Calculated properties

Task: estimate the PBEsol result for an ordered alloy with Zn on 1 of 8 Al sites in AlN (space group P63mc, no. 186) (wurtzite structure, neutral Al7ZnN8 cell of symmetry P3m1, in shear on (10-10) along [-12-10], other stresses relaxed) (remark: the magnetic moment jumps along the path).
Answer: τ_true(γ = 21%) 14.3 GPa, τ_true(γ = 22.7%) 14.4 GPa, τ_true(γ = 24.5%) 14.2 GPa and τ_true(γ = 28%) -0.39 GPa

Q: What does PBEsol give for an ordered alloy with Ti on 1 of 16 Si sites in Si (space group Fd-3m, no. 227) (neutral Si15Ti cell of symmetry F-43m, in shear on (111) along [11-2], other stresses relaxed) (remark: the structure may change to another form before the highest stress)?
A: The τ_true(γ = 10.9%) is 3.14 GPa, the τ_true(γ = 11.4%) is 3.19 GPa, the τ_true(γ = 12.2%) is 3.24 GPa, the τ_true(γ = 14%) is 3.24 GPa and the τ_true(γ = 14.9%) is 3.22 GPa.